Computed values

Within r²SCAN+rVV10, LaY3Se6 (lanthanum yttrium selenide) (P21/m, No. 11) is found to have a compression modulus of 66 GPa.
As1 La5 Te4 (Immm, No. 71) was studied in r²SCAN, where its formation energy per atom equals -1.85 eV atom⁻¹.
Within r²SCAN, a (2 1 0) slab of Y-Fe-Al compound YFe4Al (F-43m, No. 216) is found to have an E_surf of 1.78 J/m².
Within phonons alone in PBEsol, with the spins held in order, at 300 K, Mo2MnB2 (P4/mbm) is found to have a phonon-limited electron mean free path at room temperature of 5.4 nm and a phonon-limited electrical resistivity at room temperature of 38.89 micro-ohm cm.